First-principles data

Q: What does DFT (r2SCAN) give for the (110) facet of zinc-blende ZnS (7.6 Å film)?
A: The γ_surf is 0.54 J m⁻².

Task: estimate the MACE-MPA-0 (machine-learned potential) result for the (010) facet of Ni2FeTi2Zr (space group P21/m) (8.2 Å film) (remark: doubtful).
Answer: γ_surf 1.97 J m⁻²

Q: What does DFT-PBEsol give for the (010) facet of GaPtCa (space group Pnma) (8.8 Å film)?
A: The γ_surf is 1.11 J m⁻².

Q: What does PET-OMat-S (machine-learned potential) give for the (11-20) facet of IrRuSi4 (space group R-3m) (7.7 Å film)?
A: The γ_surf is 1.27 J m⁻².

Task: estimate the DFT-PBE result for the (11-20) facet of delafossite CuLaO2 (5.7 Å film) (remark: doubtful: it includes the strain energy of another functional's geometry).
Answer: γ_surf 0.76 J m⁻²

Q: What does BLYP give for the (100) facet of Al2ZnNi (space group P21/m) (18.6 Å film) (remark: doubtful: it includes the strain energy of another functional's geometry)?
A: The γ_surf is 0.84 J m⁻².

Task: estimate the DFT (LDA) result for the (001) facet of NiCo2Si6 (space group Immm) (22.5 Å film).
Answer: γ_surf 2.04 J m⁻²

Task: estimate the DFT (r2SCAN) result for the (11-20) surface of CoNiSi4 (space group R-3m) (5.7 Å film).
Answer: γ_surf 1.81 J m⁻²

Task: estimate the DFT-PBEsol result for the (100) facet of Nb3TaN4 (space group Imm2) (5.9 Å film).
Answer: γ_surf 2.89 J m⁻²

Task: estimate the PW91 result for the (11-20) facet of Al4AuPd (space group R-3m) (4.2 Å film) (remark: doubtful: it includes the strain energy of another functional's geometry).
Answer: γ_surf 1.15 J m⁻²

Task: estimate the DFT (LDA) result for the (10-10) surface of PdTe2 (space group P-3m1) (17.5 Å film) (remark: doubtful: it includes the strain energy of another functional's geometry).
Answer: γ_surf 0.82 J m⁻²

Q: What does MACE-MPA-0 (machine-learned potential) give for the (001) facet of rock-salt zirconium mononitride (13.8 Å film)?
A: The γ_surf is 1.40 J m⁻².

Q: What does MACE-MPA-0 (machine-learned potential) give for the (001) surface of TiO2(B) (space group C2/m) (6.3 Å film)?
A: The γ_surf is 0.34 J m⁻².
Measurements on TiO2 (rutile, P42/mnm) find a mean surface energy of 2.2 J/m² (calorimetry).

Q: What does DFT (r2SCAN) give for the (111) facet of fcc ruthenium metal (11.0 Å film) (remark: doubtful: it includes the strain energy of another functional's geometry)?
A: The γ_surf is 2.47 J m⁻².

Q: What does DFT (LDA) give for the (001) facet of galena (lead sulphide) (12.0 Å film) (remark: doubtful: it includes the strain energy of another functional's geometry)?
A: The γ_surf is 0.28 J m⁻².

Task: estimate the DFT-PBEsol result for the (001) facet of rock-salt zinc(II) oxide (8.5 Å film).
Answer: γ_surf 0.75 J m⁻²

Q: What does SCAN give for the (11-20) facet of ZnMgSSe (space group P3m1) (10.1 Å film) (remark: doubtful: it includes the strain energy of another functional's geometry)?
A: The γ_surf is 0.41 J m⁻².

Q: What does PBE+D3 give for the (11-20) facet of CdMgSe2 (space group P3m1) (6.5 Å film) (remark: doubtful: it includes the strain energy of another functional's geometry)?
A: The γ_surf is 0.51 J m⁻².

Q: What does DFT (r2SCAN) give for the (010) facet of ZnCd3Te4 (space group Cm) (11.3 Å film) (remark: doubtful: it includes the strain energy of another functional's geometry)?
A: The γ_surf is 0.22 J m⁻².

Task: estimate the MEAM (force field) result for the (100) surface of PdNi2 (space group Immm) (4.0 Å film).
Answer: γ_surf 1.76 J m⁻²

Q: What does vdW-DF-C09 give for the (010) facet of GeSi2C2Sn (space group Cm) (3.4 Å film) (remark: doubtful: it includes the strain energy of another functional's geometry)?
A: The γ_surf is 1.20 J m⁻².

Task: estimate the DFT (LDA) result for the (010) surface of NiCu3 (space group C2/m) (5.0 Å film) (remark: doubtful: it includes the strain energy of another functional's geometry).
Answer: γ_surf 2.33 J m⁻²

Q: What does r2SCAN+D3(BJ) give for the (100) facet of SnRb2O2 (space group P212121) (5.9 Å film)?
A: The γ_surf is 0.21 J m⁻².

Task: estimate the DFT-PBE result for the (100) surface of SnSb (space group P4/mmm) (12.4 Å film).
Answer: γ_surf 0.37 J m⁻²

Q: What does EAM (force field) give for the (001) facet of face-centered cubic elemental silver (10.4 Å film)?
A: The γ_surf is 0.70 J m⁻².
As measured, Ag (Fm-3m) has a mean surface energy of 1.14 J/m² (crystal-vapor).

Q: What does DFT (LDA) give for the (110) facet of TiZrSi4 (space group F222) (6.4 Å film) (remark: doubtful: it includes the strain energy of another functional's geometry)?
A: The γ_surf is 2.31 J m⁻².

Task: estimate the MACE-MPA-0 (machine-learned potential) result for the (10-10) facet of Mo2Nb (space group P-3m1) (11.6 Å film).
Answer: γ_surf 2.98 J m⁻²

Q: What does AM05 give for the (10-11) facet of Sb3In2 (space group P-3m1) (7.1 Å film) (remark: doubtful: it includes the strain energy of another functional's geometry)?
A: The γ_surf is 0.30 J m⁻².

Q: What does DFT-PBEsol give for the (11-20) facet of TlScS2 (space group P63/mmc) (5.6 Å film)?
A: The γ_surf is 0.70 J m⁻².

Q: What does BLYP give for the (001) facet of chromium(II) telluride (space group Fm-3m) (11.4 Å film) (remark: doubtful: it includes the strain energy of another functional's geometry)?
A: The γ_surf is 0.10 J m⁻².

Q: What does DFT (r2SCAN) give for the (010) facet of NbTaAsP (space group Pc) (4.8 Å film)?
A: The γ_surf is 1.75 J m⁻².

Q: What does r2SCAN+D3(BJ)-ATM give for the (110) facet of vacancy-ordered double perovskite cesium hexabromoplatinate(IV) (15.0 Å film)?
A: The γ_surf is 0.19 J m⁻².